First-principles data

At the r2SCAN+rVV10 level, MnTeSe₄ [C2/m, No. 12] shows a mean Bader basin volume (Mn) of 10.7 Å³, a mean Bader basin volume (Te) of 21.5 Å³ and a mean Bader basin volume (Se) of 28.6 Å³.